First-principles data

Within HSE06+D3, a freestanding sheet of RhSbSe4 (C2/m, no. 12) (4 layers thick) is found to have a theoretical E_gap of 1.02 eV. Within r2SCANh, BaZnO2 (barium zincate) (P3121, no. 152) is found to have a theoretical E_gap of 3.70 eV. the Ti2Ge(101) surface (I4/mcm, no. 140) (thickness t = 11.7 Å) was studied in HSE06, where its theoretical E_gap equals 0.00 eV. the RbInP(010) surface (C2/m, no. 12) (thickness t = 10.4 Å) was studied in r²SCAN, where its theoretical E_gap equals 0.65 eV. the InSn3(100) surface (I4/mmm, no. 139) (thickness t = 9.3 Å) was studied in v2-sregTM, where its theoretical E_gap equals 0.00 eV. SnGe (P21, no. 4) was studied in r²SCAN, where its theoretical E_gap equals 0.30 eV. the FeRh2Pt(100) surface (I-4m2, no. 119) (thickness t = 7.6 Å) was studied in vdW-DF2, where its theoretical E_gap equals 0.00 eV. Within r²SCAN, Mg2NiO3 (P-3m1, no. 164) is found to have a theoretical E_gap of 2.90 eV. As measured, GeSe2 (amorphous, glass) has an optical gap of 2.24 eV (approximate). Within evGW@r2SCAN, GeSe2 (germanium diselenide) (P41212, no. 92) is found to have a theoretical E_gap of 2.55 eV. Fe2Sb2SeS (P-1, no. 2) was studied in r²SCAN, where its theoretical E_gap equals 0.74 eV. Within HSE06, the (0001) surface of Au2Ni3Sn2 (R-3m) (13.5 Å film) is found to have a theoretical E_gap of 0.00 eV. Experiment gives HfO2 (amorphous) a band gap of 5.7 eV (electron energy loss spectroscopy). Within HSE06, t-hafnium oxide is found to have a theoretical E_gap of 6.34 eV.